First-principles data

Task: estimate the r2SCAN shifted to the HSE06 gap result for NaAc4AuO8 (space group Cmmm).
Answer: n_∞ 2.02, electronic dielectric constant 4.07, n(589 nm) 2.06, optical anisotropy Δn in the long-wavelength limit 0.114, birefringence at 589 nm 0.130 and ν_d 34

Task: estimate the r2SCAN+rVV10 shifted to the HSE06 gap result for Ag2SiSe3 (space group Cc, No. 9).
Answer: n_∞ 2.74, electronic dielectric constant 7.51, n(589 nm) 3.04, optical anisotropy Δn in the long-wavelength limit 0.178, birefringence at 589 nm 0.258 and direct absorption edge (α = 1 μm⁻¹) 2.31 eV

Task: estimate the r2SCAN shifted to the HSE06 gap result for RuNd3O7 (space group Amm2, No. 38).
Answer: n_∞ 2.27, electronic dielectric constant 5.17, n(589 nm) 2.42, optical anisotropy Δn in the long-wavelength limit 0.037, birefringence at 589 nm 0.042 and direct absorption edge (α = 1 μm⁻¹) 2.68 eV

Task: estimate the r2SCAN+U shifted to the HSE06 gap result for Mn(SO4)2 (space group R3).
Answer: n_∞ 2.11, electronic dielectric constant 4.45, n(589 nm) 2.63, optical anisotropy Δn in the long-wavelength limit 0.036, birefringence at 589 nm 0.002 and direct absorption edge (α = 1 μm⁻¹) 2.09 eV

Q: What does r2SCAN+rVV10 shifted to the HSE06 gap give for C7H8N2S (space group P21/c)?
A: The n_∞ is 1.83, the electronic dielectric constant is 3.35, the n(589 nm) is 1.89, the optical anisotropy Δn in the long-wavelength limit is 0.187, the birefringence at 589 nm is 0.206 and the ν_d is 20.

Task: estimate the r2SCAN+rVV10 shifted to the HSE06 gap result for AgCaCl3 (space group C2/m, No. 12).
Answer: n_∞ 1.77, electronic dielectric constant 3.13, n(589 nm) 1.80, optical anisotropy Δn in the long-wavelength limit 0.028, birefringence at 589 nm 0.029 and ν_d 37

Task: estimate the r2SCAN+rVV10 shifted to the HSE06 gap result for tetragonal barium tetrafluorostannate.
Answer: n_∞ 1.77, electronic dielectric constant 3.13, n(589 nm) 1.81, optical anisotropy Δn in the long-wavelength limit 0.076, birefringence at 589 nm 0.098 and ν_d 23

Q: What does r2SCAN+rVV10 shifted to the HSE06 gap give for YbI2 (space group P-3m1)?
A: The n_∞ is 1.98, the electronic dielectric constant is 3.94, the n(589 nm) is 2.07, the optical anisotropy Δn in the long-wavelength limit is 0.099, the birefringence at 589 nm is 0.148 and the ν_d is 13.

Task: estimate the r2SCAN+U+rVV10 shifted to the HSE06 gap result for MnCa3Br2Cl6 (space group C2/m, No. 12).
Answer: n_∞ 1.73, electronic dielectric constant 3.00, n(589 nm) 1.76, optical anisotropy Δn in the long-wavelength limit 0.031, birefringence at 589 nm 0.033 and ν_d 41

Task: estimate the r2SCAN+rVV10 shifted to the HSE06 gap result for Cs2YScTe4 (space group P2/m).
Answer: n_∞ 2.55, electronic dielectric constant 6.49, n(589 nm) 2.96, optical anisotropy Δn in the long-wavelength limit 0.139, birefringence at 589 nm 0.329 and direct absorption edge (α = 1 μm⁻¹) 2.38 eV

Task: estimate the r2SCAN+rVV10 shifted to the HSE06 gap result for PuYRbBr6 (space group P-31c, No. 163).
Answer: n_∞ 1.91, electronic dielectric constant 3.63, n(589 nm) 1.48, optical anisotropy Δn in the long-wavelength limit 0.204, birefringence at 589 nm 0.467 and direct absorption edge (α = 1 μm⁻¹) 1.68 eV

Q: What does r2SCAN+rVV10 shifted to the HSE06 gap give for C20H17NO2 (space group P1, No. 1)?
A: The n_∞ is 1.89, the electronic dielectric constant is 3.58, the n(589 nm) is 2.00, the optical anisotropy Δn in the long-wavelength limit is 0.549, the birefringence at 589 nm is 0.703 and the ν_d is 9.3.